At the PBEsol level, Li2LuBiS4 in C2/m shows a formation energy per atom of -1.33 eV/atom.
At the PBE0@PBE level, a sheet of GaSe shows an E_vac − E_VBM of 6.53 eV.
According to PBEsol, monoclinic In2GaAlS6 in Cm has a formation energy per atom of -0.68 eV/atom.
At the HSE06 level, Bi2Sb2Se3Te2S in Cm (remark: doubtful: it includes the strain energy of another functional's geometry) shows an energy of mixing ΔE_mix (reference states: Bi2Sb2Se3Te3 and Bi2Sb2Se3S3, both in space group Cm) of 20.70 meV atom⁻¹.